Pb2STe (space group R3m), (11-20) surface, 6.4 Å film; r²SCAN; electron affinity 3.47 eV
Pd-Ga-Sn compound PdGa3Sn (space group P2_1/m), (010) surface plane, film 3.9 angstroms in thickness; GGA-PBEsol; surface energy 0.75 J/m2
L10 CoNi (space group P4/mmm), (110) surface, 6.9 Å film; MEAM (force field); surface energy 1.96 J/m2
GaAl2N3 (gallium aluminum nitride) (space group C2/m), (100) surface plane, film 12.3 angstroms in thickness; GGA-PBEsol; ionization energy 4.73 eV
Ta-W-Mo compound TaWMo2 (space group P4/mmm); GGA-PBEsol; formation energy -0.14 eV/atom
Mg-Y-Rh-Zn compound Mg3Y3Rh2Zn (space group P31m), Lu replacing Y, 1-in-9 replacement; HSE06; density of states within about 0.4 eV of the Fermi level 0.532 states/eV per atom
AuCu3 (space group P63/mmc), neutral Cu vacancy, 24-atom cell, Au-rich; PET-OMat-S (machine-learned potential); formation energy 0.75 eV
Pd8Zn3 (space group C2/m); GGA-PBEsol; volume 14.2 Å³/atom
Ti2Ir6B (titanium iridium boride) (space group P4/mmm), Pd replacing Ir (13-fold site), 1-in-24 replacement; r2SCAN+rVV10 (remark: doubtful: it includes the strain energy of another functional's geometry); substitution energy 0.44 eV
Hf2 S7 Se3 Zr3 (space group Cm), 2D sheet, 2-layer-thick film; r2SCAN+D3(BJ); ionization energy 6.25 eV
Se1 Ta1 Te1 (space group P3m1), 2D sheet, thickness 1 layer; HISS (remark: doubtful); work function 4.81 eV
Y-Zr-Ir compound Y2ZrIr3 (space group P6_3/mmc), (10-10) surface plane, film 14.6 angstroms in thickness; HSE06; calculated band gap 0.00 eV
CaZn3F8 (calcium zinc fluoride) (space group Cm), neutral F vacancy (site 2 of 8), 36-atom host supercell, chemical potentials taken from the elemental phases; r²SCAN; formation energy 5.72 eV
Rh-Co compound RhCo (space group I4_1/amd), (110) surface plane, film 9.0 angstroms in thickness; GGA-PBEsol; net magnetic moment 1.07 μB/atom
rock salt ZrN, (001) surface plane, film 6.8 angstroms in thickness; SevenNet-0 (machine-learned potential); surface energy 1.34 J/m2
Ti4Mo3 (space group Cm), (010) surface, 6.3 Å film; HSE06; work function 3.52 eV
Fe-Mn-Co-Ni compound FeMnCo2Ni8 (space group P-31m); HSE06; calculated band gap 0.00 eV
Hf2PdSi2 (hafnium palladium silicide) (space group C2/m), (100) surface plane, film 4.5 angstroms in thickness; PET-OMat-S (machine-learned potential); surface energy 1.91 J/m2
W4Se7S (space group Cm); rev-vdW-DF2 (remark: doubtful); mean electron effective mass 0.48 m_e
At2 Pb1 (space group P6_3mc); GGA-PBEsol; mean electron effective mass 0.20 m_e
Ba2GaSnAs (barium gallium tin arsenide) (space group P2_1/m), (100) surface plane, film 7.5 angstroms in thickness; HSE12s+SOC; calculated smallest direct gap 0.570 eV
Lu4C3 (space group I-43d); HSE06; density 10.96 g/cm³; mean distance to the nearest neighbour 2.362 Å; lattice constant a 7.640 Å; mean distance from Lu to its 3 nearest neighbours 2.362 Å
Pd-Ag compound Pd7Ag2 (space group P-31m), (10-11) surface plane, film 10.6 angstroms in thickness; r²SCAN; work function 4.77 eV
Pb2Cd5Te7 (lead cadmium telluride) (space group P1), neutral Te vacancy (site 1 of 7), 28 atoms per supercell; r²SCAN; calculated widest gap near the Fermi level 0.945 eV; calculated gap between filled and empty levels 0.945 eV